Computed values

| Crystal | Symmetry | System | Functional | Result |
|---|---|---|---|---|
| CsBH2F2 | P-4m2 | Pmm2 order with 67% unlike pairs | SevenNet-l3i5 (machine-learned potential) | isotropic shear modulus μ (Hill approximation) 4.20 GPa; Young's modulus E in the Hill approximation 10.75 GPa; highest Γ-point phonon frequency of the simulation cell 2142 cm^-1; total-energy difference E − E(ordered Imm2) 2.694 meV atom⁻¹; Hill-averaged Poisson ratio 0.279; polycrystalline P-wave velocity 2.289 km/s |
| GaAl3P3Bi | R3m | - | DFT (LDA) | isotropic shear modulus μ (Hill approximation) 42.10 GPa; Young's modulus E in the Hill approximation 106.3 GPa; C11 138.8 GPa; C12 46.26 GPa; C13 39.53 GPa |